Within harmonic transition-state theory on r²SCAN+rVV10//rev-vdW-DF2, Ir–acac bond scission in Ir(acac)(CO)2* yielding Ir(CO)2* + acac* on Ir(211) precovered by 2.2 Si per nm² (1.82 nm² cell, acac: acetylacetonate) (remark: the same calculation in rev-vdW-DF2 missed its lab check on clean surfaces' barriers; the saddle has no imaginary mode on a rigid slab; may be too fast, as any rise to the separated fragments isn't counted) is found to have a decadic logarithm of the forward rate coefficient in s⁻¹ at 200 °C of 6.9, a decadic logarithm of the forward rate coefficient in s⁻¹ at 300 °C of 8.2, a decadic logarithm of the forward rate coefficient in s⁻¹ at 400 °C of 9.2 and a log10 of the reactive uptake coefficient per gas-surface collision at T = 300 °C of 0.0.
Within r²SCAN on r²SCAN+rVV10 geometries, an O atom (bonded to Ru, and to Ga and In of the surface) of intact adsorbed RuO4 on bare In0.5Ga0.5As (110) substrate (0.69 nm⁻² coverage) (remark: the alloy is an ordered stand-in; a bond of the surface opens) is found to have a Bader charge on O in the ground state of -1.03 e.
Within r²SCAN+rVV10, Cu at the Mo(110)/bilayer graphene coincidence interface (one solute atom per 1.12 nm², matched at 16:22 surface cells, rotated by 6.2°, graphene strained by -0.1% and -2.6%) (remark: the same calculation in r2SCAN missed its lab check; an idealized interface, with no sites tried inside the graphene) is found to have a change in work of separation per solute atom (Rice-Wang model, solute left on the graphene surface, negative for embrittlement) of 3.33 eV and a change in the ideal work of separation per unit area, solute on the graphene side of the fracture of 0.48 J m-2.
Within DFT (r2SCAN), tantalum trialuminide (I4/mmm) (D0₂₂, uniaxial tension along [111], other stresses relaxed) is found to have a Young's modulus E in the linear elastic regime of 281 GPa.